According to r2SCAN-L, ZrWSi [Pnma] has a N(E) within ~0.4 eV of EF of 0.412 states/eV per atom.